Simulation summary

non-crystalline In–Ga–Zn oxide with [In]:[Ga]:[Zn] = 4:1:1, In atom (neighbours O at 2.05, 2.09, 2.19, 2.19, 2.20 and 2.26 Å; nearest metal Zn at 3.03 Å), defect-free, quenched sample 3
functional: DFT (r2SCAN)
remark: not checked against measurements; a learned potential made the glass
In 1s XPS binding energy shift (initial-state approximation) referenced to the mean of all In sites in the defect-free film: -0.52 eV

hydrogen-passivated Si(111) surface with one H per outermost Si atom, N atom (in N2, which has no bond to the surface; bonded to N; one of 2 alike) of reacted N2O (split into N2 (with no bond to the surface) and O (on Si)), coverage 0.87 per nm²
functional: r²SCAN on r²SCAN+rVV10 geometries
remark: other products may be lower
ground-state partial charge on N from Bader analysis: -0.12 e

F-covered α-cristobalite SiO2(101), 4.9 F per nm², ligand transfer F* + SiCl3(CH3) → Cl* + SiFCl2(CH3), which hands Cl to a top Si atom (originally bonded to 3 O and 1 F), 1.63 nm² cell
functional: rev-vdW-DF2//r²SCAN+rVV10
remark: not checked against measurements
reactant adsorption energy before reaction (negative means binding): -0.31 eV
overall reaction energy, separated reactants to separated products: 0.01 eV
reaction energy from the separated reactants to the adsorbed products, before desorption: -0.22 eV
energy change on desorption of the gaseous product: 0.23 eV

hydroxylated (-111) surface of monoclinic HfO2 with 2.3 terminal and 2.3 bridging OH groups per nm², C atom (in C7H9Ru; bonded to 2 H and 2 C) of the adsorbed product of the step O-H* + Ru(EtCp)(dmpd) → O-Ru(EtCp)* + Hdmpd (dmpd = 2,4-dimethylpentadienyl), coverage 0.76 per nm²
functional: PBEsol ΔSCF on r²SCAN+rVV10 geometries
remark: not checked against measurements; the product may have lower forms
core-level C 1s binding-energy shift (relative to C bonded to 2 H and 2 C in gaseous Ru(EtCp)(dmpd)): -0.27 eV

gas-phase dissociation TeH(SiMe3) → TeH + SiMe3
functional: PBE0-D3(BJ)//ωB97X-D3(BJ)
remark: not checked against measurements
ΔE_diss(0 K): 2.89 eV

an adatom of Si on free-standing monolayer 2H-MoSe2
functional: r²SCAN+rVV10
remark: the same atoms are lower as another defect; not checked against measurements
formation energy when neutral (from diamond-structure Si): 3.46 eV

dissociation of SiCl2OC(CH3)(CHC(CH3)(O))* into SiClOC(CH3)(CHC(CH3)(O))* and Cl* on Si-terminated RhSi(011) (MnP structure, b < a < c setting)
functional: rev-vdW-DF2
remark: not checked against measurements
reaction energy E_rxn, non-interacting separate adsorbates: -0.62 eV

reaction Ti(CH3CH(CH3)O)(CH3C(CH3)O)* → Ti(CH3CH(CH3)O)* + CH3C(CH3)O* on Al-terminated Al3Ti(110)
functional: rev-vdW-DF2
remark: the saddle has no imaginary mode on a rigid slab
stretched Ti-O bond length in the TS geometry (bond breaking): 3.87 Å
zero-point energy correction to the forward activation energy: 0.00 eV

amorphous InGaZnO4 generated with a cooling rate of 270 K/ps, 96 O atoms, defect-free, quenched sample 3
functional: DFT (r2SCAN)
remark: such values missed their lab check; a learned potential made the glass
overall mean magnitude of the ¹⁷O NMR quadrupolar coupling C_Q: 3.82 MHz
magnitude of the ¹⁷O quadrupole coupling constant C_Q averaged over the 48 atoms with 3 metal nearest neighbors: 4.96 MHz
magnitude of the ¹⁷O quadrupole coupling constant C_Q averaged over the 47 atoms with 4 metal nearest neighbors: 2.58 MHz

gaseous FeCl2, name: iron dichloride
functional: ωB97M-V//ωB97X-D3(BJ)
remark: not checked against measurements
IE_v: 10.54 eV
adiabatic ionisation energy: 10.37 eV
VEA: 2.09 eV
adiabatic electron affinity (AEA): 2.13 eV
negative-ion vertical detachment energy: 2.18 eV

amorphous In-Ga-Zn oxide (In:Ga:Zn = 1:1:4), Ga atom (bonded to 4 O at 1.80 to 1.87 Å), defect-free, quenched sample 3
functional: DFT (r2SCAN)
remark: such values missed their lab check; a learned potential made the glass
⁷¹Ga quadrupole coupling C_Q (eQV_zz/h): -17.3 MHz
quadrupole asymmetry parameter η: 0.65

the aqueous equilibrium [HfF4(OH)2]²⁻ + HF ⇌ [HfF5(OH)]²⁻ + H2O
functional: ωB97M-V/SMD//B3LYP-D4 with 12 explicit outer waters
remark: not checked against measurements, and ωB97M-V/SMD's mean absolute error on binding constants is 1.8 log units
log_10 K (25 °C): 7.5
standard-state reaction Gibbs free energy (25 °C): -42.6 kJ/mol